Task: estimate the r2SCAN result for V_O near the Al$_{2}$O$_{3}$/GaAs(001) interface (Ga-terminated GaAs) (5.9 Å into the amorphous Al2O3 from interface 2, the lower cation-terminated (001) face of GaAs against Al2O3, at a site bonded to 3 Al) (remark: one site in one model; includes a wider rearrangement of the stack; a lower structure may be missing; the same calculation in HSE06 missed its lab check).
Answer: U_eff (q = +1) -1.28 eV

Task: estimate the HISS result for near-interface N_O in an a-SiO$_{2}$/a-InGaZnO$_{4}$ stack (5.5 Å into the amorphous SiO2 from interface 1, at a site bonded to 2 Si) (remark: one site in one model; not converged with the cell's size; the same calculation in HSE06 missed its lab check).
Answer: U_eff (q = +1) -0.96 eV